[DFT-PBEsol] Ba5SrSSe3Te2 in Cm: harmonic average of the effective mass of holes over crystal directions = 0.439 m0, arithmetic mean of the Voigt and Reuss shear moduli = 21.88 GPa, VRH-averaged elastic modulus E = 55.13 GPa, maximum phonon frequency at Γ (simulation cell) = 166.8 cm-1, alloy formation enthalpy from the C2/m parent compounds Ba6SSe3Te2 and Sr6SSe3Te2 = 2.414 meV per atom, isotropic Poisson ratio (VRH) = 0.260
[DFT-PBEsol] MgCu2O4 in Pmna (remark: doubtful: two programs disagree under PBEsol): harmonic average of the effective mass of holes over crystal directions = 1.726 m0
[optPBE-vdW] LiTiRuAs in F-43m: harmonic average of the effective mass of holes over crystal directions = 0.789 m0, arithmetic mean of the Voigt and Reuss shear moduli = 60.07 GPa, VRH-averaged elastic modulus E = 158.3 GPa, elastic stiffness coefficient c11 = 189.4 GPa, elastic stiffness coefficient c12 = 122.6 GPa
[r2SCAN+rVV10] Pt4Se3S in I-42m (remark: doubtful): harmonic average of the effective mass of holes over crystal directions = 0.629 m0
[DFT-PBEsol] Be2RuH6 in Fm-3m: harmonic average of the effective mass of holes over crystal directions = 0.394 m0, arithmetic mean of the Voigt and Reuss shear moduli = 35.08 GPa, VRH-averaged elastic modulus E = 95.56 GPa, elastic stiffness coefficient c11 = 154.2 GPa, elastic stiffness coefficient c12 = 95.94 GPa
[LMBJ] MgCdZnS3 in R3m: harmonic average of the effective mass of holes over crystal directions = 0.742 m0
[vdW-DF-C09] SrZn2P2 in P-3m1: harmonic average of the effective mass of holes over crystal directions = 0.206 m0
[DFT-PBEsol] Mg2Zn3CdSe4Te2 in P1 (remark: doubtful): harmonic average of the effective mass of holes over crystal directions = 0.271 m0